DFT results

Task: estimate the r²SCAN result for cubic Be4Te3O in P-43m.
Answer: enthalpy of formation -0.7 eV/atom